DFT results

r²SCAN predicts that EuCrTeO$_{6}$ [P$\bar{3}$1c] (at 600 K) has a lattice thermal conductivity within one 100 nm grain (a) of 3.7 W/(m K), a lattice thermal conductivity within one 100 nm grain (b) of 3.7 W/(m K) and a lattice thermal conductivity within one 100 nm grain (c) of 2.7 W/(m K).

r²SCAN predicts that MoTe$_{2}$O$_{7}$ [P2$_{1}$/c] (at 300 K) has a lattice thermal conductivity within one 100 nm grain (a) of 1.4 W/(m K), a lattice thermal conductivity within one 100 nm grain (b) of 1.0 W/(m K) and a lattice thermal conductivity within one 100 nm grain (c) of 1.3 W/(m K).

r²SCAN predicts that Li3PS4 [Pmn21] (at 600 K) has a lattice thermal conductivity within one 100 nm grain (a) of 1.6 W/(m K), a lattice thermal conductivity within one 100 nm grain (b) of 1.4 W/(m K) and a lattice thermal conductivity within one 100 nm grain (c) of 2.0 W/(m K).

r²SCAN predicts that AgAuGa$_{2}$O$_{4}$ [P$\bar{6}$m2] (at 600 K) has a lattice thermal conductivity within one 100 nm grain (a) of 7.1 W/(m K), a lattice thermal conductivity within one 100 nm grain (b) of 7.1 W/(m K) and a lattice thermal conductivity within one 100 nm grain (c) of 5.0 W/(m K).

r2SCAN+U predicts that CaNi$_{3}$(P$_{2}$O$_{7}$)$_{2}$ [P2$_{1}$/c] (at 300 K) has a lattice thermal conductivity within one 100 nm grain (a) of 2.6 W/(m K), a lattice thermal conductivity within one 100 nm grain (b) of 2.5 W/(m K) and a lattice thermal conductivity within one 100 nm grain (c) of 2.6 W/(m K).

r²SCAN predicts that calcium cyanamide (CaCN$_{2}$) [R$\bar{3}$m] (at 300 K) has a lattice thermal conductivity within one 100 nm grain (a) of 12 W/(m K), a lattice thermal conductivity within one 100 nm grain (b) of 12 W/(m K) and a lattice thermal conductivity within one 100 nm grain (c) of 11 W/(m K).

r2SCAN+rVV10 predicts that K$_{2}$SnAs$_{2}$S$_{6}$ [P$\bar{3}$] (at 600 K) has a lattice thermal conductivity within one 100 nm grain (a) of 0.97 W/(m K), a lattice thermal conductivity within one 100 nm grain (b) of 0.97 W/(m K) and a lattice thermal conductivity within one 100 nm grain (c) of 0.42 W/(m K).

r²SCAN predicts that Au$_{2}$InGaO$_{6}$ [C2/c] (at 300 K) has a lattice thermal conductivity within one 100 nm grain (a) of 3.3 W/(m K), a lattice thermal conductivity within one 100 nm grain (b) of 3.5 W/(m K) and a lattice thermal conductivity within one 100 nm grain (c) of 1.9 W/(m K).

r²SCAN gives MgScInS4 [Imma] (at 600 K) a lattice thermal conductivity within one 100 nm grain (a) of 2.5 W/(m K), a lattice thermal conductivity within one 100 nm grain (b) of 2.7 W/(m K) and a lattice thermal conductivity within one 100 nm grain (c) of 2.4 W/(m K).

r²SCAN gives magnesium tantalate (MgTa$_{2}$O$_{6}$) [Pmn2$_{1}$] (at 600 K) a lattice thermal conductivity within one 100 nm grain (a) of 3.2 W/(m K), a lattice thermal conductivity within one 100 nm grain (b) of 2.5 W/(m K) and a lattice thermal conductivity within one 100 nm grain (c) of 2.2 W/(m K).

r²SCAN gives Zr$_{2}$ON$_{2}$ [I4/mmm] (at 300 K) a lattice thermal conductivity within one 100 nm grain (a) of 12 W/(m K), a lattice thermal conductivity within one 100 nm grain (b) of 12 W/(m K) and a lattice thermal conductivity within one 100 nm grain (c) of 9.6 W/(m K).

r²SCAN gives BaGd$_{2}$Sc$_{2}$O$_{7}$ [P4$_{2}$/mnm] (at 600 K) a lattice thermal conductivity within one 100 nm grain (a) of 1.9 W/(m K), a lattice thermal conductivity within one 100 nm grain (b) of 1.9 W/(m K) and a lattice thermal conductivity within one 100 nm grain (c) of 1.7 W/(m K).

r2SCAN+rVV10 gives Ag$_{2}$CdSiTe$_{3}$Se [Cm] (at 300 K) a lattice thermal conductivity within one 100 nm grain (a) of 0.49 W/(m K), a lattice thermal conductivity within one 100 nm grain (b) of 0.49 W/(m K) and a lattice thermal conductivity within one 100 nm grain (c) of 0.40 W/(m K).

r²SCAN predicts that K$_{2}$PdS$_{2}$ [Immm] (at 600 K) has a lattice thermal conductivity within one 100 nm grain (a) of 2.8 W/(m K), a lattice thermal conductivity within one 100 nm grain (b) of 0.79 W/(m K) and a lattice thermal conductivity within one 100 nm grain (c) of 0.77 W/(m K).

r²SCAN gives Ca$_{4}$BiAsO [I4mm] (at 300 K) a lattice thermal conductivity within one 100 nm grain (a) of 2.4 W/(m K), a lattice thermal conductivity within one 100 nm grain (b) of 2.4 W/(m K) and a lattice thermal conductivity within one 100 nm grain (c) of 1.3 W/(m K).

r²SCAN gives Sr2CoN2 [I4/mmm] (at 600 K) a lattice thermal conductivity within one 100 nm grain (a) of 2.6 W/(m K), a lattice thermal conductivity within one 100 nm grain (b) of 2.6 W/(m K) and a lattice thermal conductivity within one 100 nm grain (c) of 3.8 W/(m K).

r²SCAN gives magnesium tetraborate (MgB$_{4}$O$_{7}$) [Cmcm] (at 300 K) a lattice thermal conductivity within one 100 nm grain (a) of 14 W/(m K), a lattice thermal conductivity within one 100 nm grain (b) of 15 W/(m K) and a lattice thermal conductivity within one 100 nm grain (c) of 23 W/(m K).

r2SCAN+rVV10 predicts that CsP$_{7}$ [Pbcm] (at 300 K) has a lattice thermal conductivity within one 100 nm grain (a) of 0.44 W/(m K), a lattice thermal conductivity within one 100 nm grain (b) of 0.41 W/(m K) and a lattice thermal conductivity within one 100 nm grain (c) of 2.0 W/(m K).

r2SCAN+U predicts that Na$_{4}$NiTeO$_{6}$ [P$\bar{1}$] (at 300 K) has a lattice thermal conductivity within one 100 nm grain (a) of 2.8 W/(m K), a lattice thermal conductivity within one 100 nm grain (b) of 1.9 W/(m K) and a lattice thermal conductivity within one 100 nm grain (c) of 1.9 W/(m K).

r2SCAN+rVV10 gives Mg$_{5}$MnSb$_{4}$ [P3m1] (at 300 K) a lattice thermal conductivity within one 100 nm grain (a) of 1.2 W/(m K), a lattice thermal conductivity within one 100 nm grain (b) of 1.2 W/(m K) and a lattice thermal conductivity within one 100 nm grain (c) of 0.85 W/(m K).

r²SCAN predicts that yavapaiite-type BaGe(PO4)2 [C2/m] (at 600 K) has a lattice thermal conductivity within one 100 nm grain (a) of 1.6 W/(m K), a lattice thermal conductivity within one 100 nm grain (b) of 2.5 W/(m K) and a lattice thermal conductivity within one 100 nm grain (c) of 1.2 W/(m K).

r²SCAN predicts that Sr$_{2}$AgBiO$_{6}$ [P2$_{1}$/c] (at 600 K) has a lattice thermal conductivity within one 100 nm grain (a) of 2.2 W/(m K), a lattice thermal conductivity within one 100 nm grain (b) of 2.1 W/(m K) and a lattice thermal conductivity within one 100 nm grain (c) of 1.6 W/(m K).

r2SCAN+U gives layered Li$_{2}$MnO$_{3}$ [C2/m] (at 300 K) a lattice thermal conductivity within one 100 nm grain (a) of 8.7 W/(m K), a lattice thermal conductivity within one 100 nm grain (b) of 8.2 W/(m K) and a lattice thermal conductivity within one 100 nm grain (c) of 5.2 W/(m K).

r2SCAN+rVV10 predicts that Cs2MnSe2 [Ibam] (at 300 K) has a lattice thermal conductivity within one 100 nm grain (a) of 0.54 W/(m K), a lattice thermal conductivity within one 100 nm grain (b) of 0.35 W/(m K) and a lattice thermal conductivity within one 100 nm grain (c) of 1.2 W/(m K).